{"formula": "interface-adjacent H interstitial in the Al2O3/Al0.25Ga0.75N(0001) heterostructure", "case": "1.4 Å into the amorphous Al2O3 from interface 1, the Ga face, (0001), of Al0.25Ga0.75N against Al2O3, bonded to 1 H at charge +1, bonded to 1 Al + 1 Ga at charge -1", "xc": "r²SCAN", "remark": "one site in one model; shallow levels aren't counted; the defect moves or rebonds away from this site; its depth differs with its charge", "charge state with minimum formation energy at the Al0.25Ga0.75N VBM [e]": 1, "stable charge state at the CBM of Al0.25Ga0.75N [e]": -1}